First-principles data

Calculations on Ca2Ni3Ga9 (#15) with r2SCAN meta-GGA yield a closest Ni–Ga contact distance of 2.52 Å and a closest Ca–Ga contact distance of 2.97 Å.
Calculations on Rb2GeBr4 (#139) with r2SCAN+rVV10 yield a closest Ge–Br contact distance of 2.70 Å and a closest Rb–Br contact distance of 3.36 Å.
With r2SCAN meta-GGA, we obtain for Ca5Ga2Ge (#140) a closest Ga–Ga contact distance of 2.45 Å, a closest Ca–Ga contact distance of 3.14 Å and a closest Ca–Ge contact distance of 3.28 Å.
Calculations on SnVSe4 (#12) with r2SCAN+rVV10 yield a closest V–Se contact distance of 2.54 Å and a closest Sn–Se contact distance of 2.68 Å.
With r2SCAN meta-GGA, we obtain for La2ZnIrO6 (#148) a closest Ir–O contact distance of 2.01 Å, a closest Zn–O contact distance of 2.07 Å and a closest La–O contact distance of 2.39 Å.
With r2SCAN meta-GGA, we obtain for niobium (#70) a closest Nb–Nb contact distance of 2.74 Å.
With r2SCAN meta-GGA, we obtain for Pd2Cu3Zn3 (#47) a closest Cu–Cu contact distance of 2.60 Å, a closest Cu–Zn contact distance of 2.61 Å and a closest Pd–Zn contact distance of 2.61 Å.
Calculations on Na2CoAuO4 (#38) with r2SCAN+U yield a closest Co–O contact distance of 1.83 Å, a closest Au–O contact distance of 1.99 Å and a closest Na–O contact distance of 2.30 Å.
Calculations on ThRu2P2 (#62) with r2SCAN meta-GGA yield a closest Ru–P contact distance of 2.23 Å and a closest Th–P contact distance of 2.88 Å.
Calculations on Cr5RuRh6 (#71) with r2SCAN meta-GGA yield a closest Cr–Rh contact distance of 2.64 Å and a closest Cr–Ru contact distance of 2.66 Å.
Calculations on lanthanum vanadite (#74) with r2SCAN+U yield a closest V–O contact distance of 1.98 Å and a closest La–O contact distance of 2.36 Å.
With r2SCAN+rVV10, we obtain for α-krypton difluoride a closest Kr–F contact distance of 1.90 Å.
Calculations on HfZrAs2S2 (#44) with r2SCAN meta-GGA yield a closest As–As contact distance of 2.41 Å, a closest Hf–S contact distance of 2.57 Å and a closest Zr–S contact distance of 2.60 Å.
With r2SCAN+U+rVV10, we obtain for C9H10CoO9 (P-1) a closest H–O contact distance of 0.98 Å, a closest H–C contact distance of 1.08 Å, a closest C–O contact distance of 1.22 Å, a closest C–C contact distance of 1.39 Å and a closest Co–O contact distance of 2.05 Å.
Calculations on C9H19NO7 (#1) with r2SCAN+rVV10 yield a closest H–O contact distance of 0.97 Å, a closest C–H contact distance of 1.09 Å, a closest C–O contact distance of 1.22 Å and a closest C–N contact distance of 1.49 Å.
Calculations on LaAc3S6 (#148) with r2SCAN+rVV10 yield a closest La–S contact distance of 2.84 Å and a closest Ac–S contact distance of 2.94 Å.